* Ta₂WMo₃N₄ (space group P4mm): r2SCAN+rVV10 electronic DOS in a window of about ±0.4 eV centered on the Fermi energy 0.286 states/eV per atom
* LiTlZnSe₂ (space group C2/m), (010) face, film thickness 6.2 Å: LDA IP 5.20 eV
* Ir2Pt (space group P-3m1), (0001) surface, 6.7 Å film: HSE06 (remark: doubtful: it includes the strain energy of another functional's geometry) surface formation energy 3.08 J/m2
* CaAg₂Sn (space group Pmmn): r2SCAN (remark: doubtful: it relaxed to a cell whose proportions differ from the given one's by over 8%) formation energy per atom -0.35 eV atom⁻¹